HSE06 hybrid DFT gives LiNaB2C2 (Pmm2, No. 25) a VRH shear modulus G of 106.6 GPa, a polycrystalline Young's modulus (Hill) of 258.9 GPa, an enthalpy of mixing ΔH_mix from the P-6m2 end members NaBC and LiBC of 38.24 meV per atom, a Poisson's ratio (Hill) of 0.215, a polycrystalline longitudinal sound velocity of 11.03 km s⁻¹ and a polycrystalline shear wave velocity of 6.649 km s⁻¹.